DFT results

According to DFT (r2SCAN), orthorhombic ZrCoCd (Cmcm) has a modulus of elasticity in shear of 48 GPa and a Young's modulus (Y) of 124 GPa.

At the r2SCAN+rVV10 level, tetragonal Li2BaS2 (I4/mmm) shows a modulus of elasticity in shear of 31 GPa and a Young's modulus (Y) of 77 GPa.

At the DFT (r2SCAN) level, trigonal ordered Zr1.5Ti0.5PbN (P3m1) shows a modulus of elasticity in shear of 70 GPa and a Young's modulus (Y) of 178 GPa.

At the DFT (r2SCAN) level, monoclinic W23RuRh48 (Pm) shows a modulus of elasticity in shear of 149 GPa and a Young's modulus (Y) of 384 GPa.

At the DFT (r2SCAN) level, rhombohedral Zn2InGaO5 (R3m) shows a modulus of elasticity in shear of 56 GPa and a Young's modulus (Y) of 151 GPa.

At the DFT (r2SCAN) level, A15 Mo3Ge shows a modulus of elasticity in shear of 128 GPa and a Young's modulus (Y) of 329 GPa.

According to r2SCAN+U, orthorhombic SrMnO2I (Cmcm) has a modulus of elasticity in shear of 25 GPa and a Young's modulus (Y) of 64 GPa.

At the DFT (r2SCAN) level, La2PdO4 (Cmce) shows a modulus of elasticity in shear of 32 GPa and a Young's modulus (Y) of 89 GPa.

According to DFT (r2SCAN), orthorhombic Y3Mg2Os (Cmmm) has a modulus of elasticity in shear of 32 GPa and a Young's modulus (Y) of 80 GPa.

According to r2SCAN+rVV10, α-P4S3I2 has a modulus of elasticity in shear of 6 GPa and a Young's modulus (Y) of 15 GPa.

At the r2SCAN+rVV10 level, ThTe3 (Cmcm) shows a modulus of elasticity in shear of 21 GPa and a Young's modulus (Y) of 53 GPa.

According to DFT (r2SCAN), orthorhombic Y2SiS (Cmcm) has a modulus of elasticity in shear of 60 GPa and a Young's modulus (Y) of 148 GPa.